DFT results

Within DFT-HSE06, amorphous As24Ge11.5Sb11Se53.5 (remark: a learned potential made the glass) is found to have a theoretical bandgap without tail states of 2.07 eV.

amorphous Te35.3Ge30As27Se7.7 was studied in r²SCAN+D3 (remark: a learned potential made the glass), where its theoretical bandgap without tail states equals 1.08 eV.